Calculated properties

DFT-r2SCAN gives Ir<sub>2</sub>Zn<sub>3</sub>Sn<sub>5</sub> in #143 a formation energy per atom of -0.18 eV atom⁻¹.